Computed values

crystal & symmetry & case & method & work function [eV] \\
\hline
trigonal Fe-Co compound Fe2Co(11-20) surface & P-3m1 & 7.9 Å film & DFT (PBEsol) & 4.96 \\